First-principles data

Q: What does RPBE give for diffusion of the pair of substitutional Cl and a vacancy on Si sites along the (101) twin boundary in C54 TiSi2 (with a the shortest axis and c the longest) (remark: not checked against measurements)?
A: The point-defect segregation energy from bulk TiSi2 (negative if exothermic) is -1.31 eV.